* Ge3Si3N8 (space group R3), +1.5% strain applied along the [0001] axis: DFT (PBEsol) energy relative to the unstrained cell 2.915 meV/atom, uniaxial stress, positive in tension 6.140 GPa
* In4P2BiSb (space group R3m): DFT-LDA formation energy -0.06 eV/atom
* GaAs (space group P63mc), on the lattice of InAs: MACE-MPA-0 (machine-learned potential) lowest optical phonon at the zone centre (negative if imaginary) 68.70 cm⁻¹
* MgCd3Te4 (space group P3m1), +1% uniaxial strain along [11-20]: DFT-LDA volume 33.1 Å³/atom
* Fe5Co2Ni3 (space group P2/m), -1% uniaxial strain along [010]: DFT (PBEsol) density of states within about 0.2 eV of the Fermi level 0.982 states/eV per atom, spin polarisation near the Fermi level -36.53 %, largest spin moment on one atom 2.481 μB, energy relative to the unstrained cell 0.680 meV/atom, uniaxial stress, positive in tension -1.978 GPa
* KCu4O3 (space group P4/mmm): MACE-MPA-0 (machine-learned potential) (remark: without LO-TO splitting) highest zone-center phonon 353 cm-1
* BaAl4 (space group I4/mmm), -0.75% strain applied along the [001] axis: PET-OMat-S (machine-learned potential) volume 23.7 Å³/atom
* Zn2Cd4SeTe5 (space group Pmm2): PBE0@PBE theoretical band gap 2.12 eV
* 9R-BaGeO3: MACE-MPA-0 (machine-learned potential) volume 13.7 Å³/atom
* LiCrS2 (space group P-3m1): r2SCAN meta-GGA (remark: not the ground state) theoretical band gap 1.53 eV
* AgCrP2Se6, sheet: r2SCAN meta-GGA largest spin moment on one atom 2.982 μB
* TaNbB2 (space group R-3m): DFT (PBE) density 10.05 g/cm³, mean distance to the nearest neighbour 2.302 Å, lattice constant a 3.256 Å, lattice constant c 15.94 Å, mean distance from the B site to its 6 nearest neighbours 2.302 Å
* Cu4Ti3Al (space group Im-3m): DFT (PBEsol) formation energy -0.11 eV/atom
* AlB3N4 (space group Imm2): r2SCAN+rVV10 theoretical smallest direct gap 3.468 eV
* La2YLuO6 (space group P3m1), -1% biaxial strain in the (0001) plane: DFT (PBEsol) strain normal to the (0001) plane 1.319 %
* zincblende InAs, -4.5% biaxial strain in (001), no Poisson relaxation: GFN1-xTB (tight binding) lowest optical phonon at the zone centre (negative if imaginary) 269.0 cm⁻¹
* ScAlO3 (space group P4/mbm): GW (G₀W₀@PBEsol) theoretical band gap 4.22 eV
* R-Nb2O5 (space group C2/m), -1% strain applied along the [100] axis: DFT (PBE) electron effective mass 0.62 m_e [measured: unstrained Nb2O5 (phase not stated): electron mass 3 m_e (density-of-states)]
* CdMnCl4, sheet, in-plane ε_xx = ε_yy = +3.6%: PW91 largest spin moment on one atom 4.681 μB, energy relative to the unstrained cell 13.20 meV/atom, mean in-plane stress, positive in tension 1.304 N/m
* AlB4As5 (space group Fmm2): GFN1-xTB (tight binding) density of states within about 0.2 eV of the Fermi level 0.327 states/eV per atom
* Ga2AlAs3 (space group Imm2), -0.75% biaxial strain parallel to (001): r2SCAN meta-GGA energy relative to the unstrained cell 0.998 meV/atom, mean in-plane stress, positive in tension -0.946 GPa
* Pb2SSe (space group P4/mmm), +2% uniaxial strain along [001]: DFT (PBEsol) (remark: without LO-TO splitting) highest zone-center phonon 92 cm-1
* WSTe (space group P-6m2), -2.4% biaxial strain parallel to (0001): PBE+D3(BJ) strain normal to the (0001) plane 0.920 %
* TiMo (space group Cmmm), +0.5% biaxial strain parallel to (001): DFT (PBE) lattice constant a 3.194 Å, lattice constant b 4.690 Å, lattice constant c 4.278 Å, density 7.453 g/cm³, mean distance to the nearest neighbour 2.669 Å, shortest distance from Ti to its first shell of neighbours 2.669 Å